Simulation summary

clean Mo(110) surface after addition of 4.8 S/nm², recoil ejection of Mo from the surface, kick along the outward normal to the Mo atom, which has 10 Mo-Mo and 1 Mo-S bonds to the surface and lies 1.83 Å below the highest atom, 0.84 nm² cell at 0 K, one trajectory after a recoil of 7.765 eV by r²SCAN molecular dynamics => kinetic energy of Mo along the surface normal at t = 14.6 fs 6.69 eV, kinetic energy of Mo along the surface normal at t = 27.32 fs 5.62 eV, kinetic energy of Mo along the surface normal at t = 44.01 fs 4.55 eV, kinetic energy of Mo along the surface normal at t = 62.56 fs 3.56 eV, kinetic energy of Mo along the surface normal at t = 80.07 fs 2.80 eV, kinetic energy of Mo along the surface normal at t = 104.26 fs 2.03 eV